Calculated properties

We ran r2SCAN meta-GGA on Y2IrO6 (P21/c) and found that its Néel temperature is 41 K, its T_MF is 65 K, its Curie-Weiss temperature θ_CW is -115 K, its spin-wave bandwidth is 17 meV and its maximum spin wave speed c_max is 9.9 km s⁻¹.